Simulation summary

Q: What does PBEsol ΔSCF on r2SCAN+rVV10 geometries give for a C atom (in C7H9Ru; bonded to H, 2 C and Ru; one of 4 alike) of the adsorbed product of the step Ru(EtCp)2 → Ru(EtCp)* + EtCp* on (0001) face of ruthenium with 25% of its hcp hollows filled by oxygen in a 2×2 superstructure (coverage 0.99 per nm²) (remark: not checked against measurements; the product may have lower forms)?
A: The core-level C 1s binding-energy shift (relative to C bonded to H, 2 C and Ru in gaseous Ru(EtCp)2, the lower in binding energy of 2 such, after adding the adsorbate-free surface's work function) is 0.25 eV.

Q: What does rev-vdW-DF2//r2SCAN+rVV10 give for the etch step HCl(g) → Cl (on 1 Hf) + H (on 1 O), with the surface's H-O formed, and O-H parted (HCl splitting its H-Cl bond, starting over Hf and O) on hydroxylated monoclinic HfO2(-111), with 2.3 terminal OH and 2.3 bridging OH per nm² (1.31 nm² cell) (remark: not checked against measurements)?
A: The adsorption energy before reaction (negative if bound) is -0.51 eV and the reaction energy (from the separated reactants to the product) is -1.46 eV.

Task: estimate the rev-vdW-DF2 result for MoH2Cp2 adsorbed on Mo(110) (remark: an adsorbate's ring lies on the surface, and has nearly left its metal; some starts fell apart, so it may be short-lived).
Answer: longest Mo-H bond length within the adsorbate 2.06 Å

Task: estimate the HSE06 on r2SCAN+rVV10 geometries result for (Ca, Hf)-codoped w-AlN with Ca on 16.7% and Hf on 16.7% of cation sites ((0001) film at +3% biaxial strain, one quasi-random Al32Ca8Hf8N48 cell, uniform polarization reversal through the layered hexagonal structure).
Answer: calculated band gap (at the transition state) 1.88 eV